| compound | space group | system | method | remark | result |
|---|---|---|---|---|---|
| tetragonal titanium aluminum nitride (TiAlN2) | #141 | V_N–F complex, F next to 3 Al and 3 Ti, including the vacancy's formation, F taken from HF with release of H2, removed N referred to the pure element | PBEsol on rescaled r2SCAN geometries | not checked against measurements | solution energy without ZPE correction 2.99 eV; zero-point-corrected dissolution energy (zero-point term from r²SCAN) 2.93 eV |
| α-cristobalite SiO2(101) with 4.9 Q³ silanols/nm² | - | C atom (in a molecule with no bond to the surface; bonded to 3 H and C; one of 2 alike) of intact adsorbed acetone, coverage = 0.61/nm2 | HSE06 ΔSCF on r2SCAN+rVV10 geometries | its lab check passed, but had no case like this | C 1s binding energy (referenced to the vacuum level of the adsorbate-free surface, calibrated to one measured line) 291.21 eV |
| hexagonal Si3N4 | #176 | β-Si3N4 structure, uniaxial strain perpendicular to (10-10), in-plane lattice parameters fixed | DFT-r2SCAN | - | length of the most stretched Si–N bond at 15% tensile strain 1.948 Å; length of the most stretched Si–N bond at 18% tensile strain 2.056 Å; length of the most stretched Si–N bond at 19.5% tensile strain 2.153 Å; length of the most stretched Si–N bond at 20.2% tensile strain 2.220 Å; length of the most stretched Si–N bond at 21% tensile strain 2.808 Å; length of the most stretched Si–N bond at 21.8% tensile strain 2.981 Å |
| 4H-SiC:Te (P63mc, 1.56% of Si sites, [Te] = 7.6×10²⁰ cm⁻³) | - | periodic array of neutral dopants, site beside 4 C (hexagonal), at the undoped r2SCAN lattice, a competing form, moved to the site beside 4 C (quasi-cubic), site symmetry m | DFT-r2SCAN | not checked against measurements | excess energy over the preferred structure with the dopant on a site of 3m symmetry 0.01 eV; average first-shell distance around tellurium 2.134 Å; minimum nearest-neighbour distance of Te 2.101 Å; longest bond distance from Te to its first coordination shell 2.230 Å; off-centre displacement of tellurium 0.36 Å |